DFT results

compound, case, theory, remark, result
ZnEt2 adsorbed on α-cristobalite SiO2(101) with 2.4 OSiMe3 and 2.4 OH per nm², "adsorbed without dissociation, 0.61/nm²", ωB97M-V//r2SCAN+rVV10, "not checked against measurements; distant slab atoms move, so it may depend on the cell's size; one of several forms of this termination", adsorption energy (negative if bound) -0.96 eV
"trisilylamine adsorbed on fluorinated α-Al2O3(0001), with 15.3 bridging F per nm²", "coverage 0.73 per nm², intact", ωB97M-V//r2SCAN+rVV10, not checked against measurements, adsorption energy (negative if bound) -0.45 eV
"Hf(MeCp)2Me(OMe) adsorbed on Si(100)-(2×1), with one H on each dimer atom", "adsorbed without dissociation, 0.42/nm²", ωB97M-V//r2SCAN+rVV10, not checked against measurements, adsorption energy (negative if bound) -0.80 eV
Al(CH3)3 on Mo(321), -, rev-vdW-DF2, "this method missed its lab check; some starts fell apart, so it may be short-lived", adsorption energy E_ads (negative = bound) -2.46 eV; formation energy w.r.t. Al(s) + CH4(g) + H2(g) -0.46 eV
Ru(C2H5)Cp(CO)2 adsorbed on Ru(0001) precovered with 1.3 (Cp) per nm², supercell area of 1.59 nm², r2SCAN+rVV10//rev-vdW-DF2, the same calculation in rev-vdW-DF2 missed its lab check on clean surfaces, adsorption energy E_ads (negative = bound) -3.23 eV; change in E_ads with respect to the pristine surface (positive = less strongly bound) 0.08 eV
aniline adsorbed on bare monoclinic HfO2(001), "adsorbed without dissociation, 0.95/nm²", RPA@PBEsol//r2SCAN+rVV10, "not checked against measurements; the surface is metastable, as it has a lower form", adsorption energy (negative if bound) -1.56 eV